BAl$_2$P$_2$As [P3m1] by DFT (PBEsol) → formation energy -0.17 eV per atom
Ti$_2$Se [P6$_3$/mmc] by MACE-MPA-0 (machine-learned potential) → lowest optical phonon at the zone centre (negative if imaginary) 79.38 cm⁻¹
Ir$_5$Nb$_3$ [Amm2] by MS-PBEl → formation energy -0.56 eV per atom
Zr$_2$Hf$_2$CN$_3$ [P4/mmm] by DFT (PBEsol) → phonon-limited resistivity at 300 K 12.8 μΩ cm
Al$_3$CuTi$_2$ [P3m1] by PET-OMat-S (machine-learned potential) → formation energy -0.12 eV per atom
SbScO$_3$ [R3m] by HSE06 hybrid DFT → calculated band gap 4.67 eV
Ga$_2$InBSb$_3$P [Cm] by r2SCAN meta-GGA → lattice constant a 13.88 Å, lattice constant b 4.115 Å, lattice constant c 7.193 Å, density 5.419 g/cm³, mean distance to the nearest neighbour 2.372 Å, β of the conventional cell 99.49 °
In4P2AsSb [P-4m2] by HSE06 hybrid DFT → calculated smallest direct gap 0.565 eV
InLa$_2$Te [Cmcm] by PET-MAD-S 1.6 (machine-learned potential) → shear modulus (Hill average) 26.06 GPa, Young's modulus (Hill average) 68.48 GPa, Poisson's ratio (Hill average) 0.314, longitudinal speed of sound in a polycrystal 3.828 km/s, transverse speed of sound in a polycrystal 1.994 km/s, elastic Debye temperature 207.2 K
BaInSiH [P3m1] by PET-OMAD-S (machine-learned potential) → volume 22.5 Å³ per atom
AgCdCl$_3$ [P$\bar{3}$1m] by DFT-LDA → electron effective mass 0.29 electron masses
AgPt$_2$Ir [Pmmm] by optB88-vdW → formation energy 0.13 eV per atom
SrBaLi$_2$Sb$_2$ [P$\bar{3}$m1], keeping the Li$_2$BaCaSb$_2$ lattice by HSE06 hybrid DFT → calculated band gap 0.81 eV
HfAu$_2$Rb$_2$S$_4$ [C222], keeping the Rb$_2$Ag$_2$HfS$_4$ lattice by HSE06 hybrid DFT → calculated band gap 1.78 eV
Mg2Hg5STe6 [R3m] by r2SCAN meta-GGA → calculated band gap 0.00 eV
SnScY [P4/nmm] by r2SCAN meta-GGA → volume 26.5 Å³ per atom
Zn$_3$Ag$_2$ [P$\bar{3}$m1] by PET-MAD-S 1.6 (machine-learned potential) → shear modulus (Hill average) 20.34 GPa, Young's modulus (Hill average) 56.24 GPa, elastic constant C11 105.7 GPa, elastic constant C12 68.61 GPa, elastic constant C13 51.07 GPa, elastic constant C33 174.7 GPa
AgLa$_2$C [R$\bar{3}$m] by HISS → volume 25.4 Å³ per atom
Na$_2$KAs [Fm$\bar{3}$m] by PBEsol on HSE06 bands + SOC → electron mobility at 300 K (mean over directions) 436.9 cm²/(V s)
InB$_3$N$_4$ [P$\bar{4}$3m], +2% (111) biaxial strain, out-of-plane dimension fixed by DFT (PBEsol) → energy relative to the unstrained cell 11.99 meV/atom, mean in-plane stress, positive in tension 12.02 GPa
Ca$_4$N$_2$HI [R$\bar{3}$m] by HSE06 hybrid DFT → formation energy -1.00 eV per atom
Ge$_4$SSe$_2$Te [Cmmm] by HSE06 hybrid DFT → formation energy -0.09 eV per atom
Pb2Te3 [R-3m] by r²SCAN+rVV10 → density of states within about 0.2 eV of the Fermi level 0.771 states/eV per atom
InGa$_4$P$_2$Bi$_3$ [R3m] by AM05 → density of states within about 0.2 eV of the Fermi level 0.104 states/eV per atom